DFT results

Ni₂SrBP [I4mm] was studied in a learned potential, which relaxed it where DFT didn't, where its equilibrium volume predicted by a machine-learned interatomic potential equals 15.22 Å3/atom, its E_form (relaxed and evaluated with an ML potential) equals -0.515 eV atom⁻¹ and its MLIP hull distance at the MLIP-optimized geometry equals 183 meV atom⁻¹.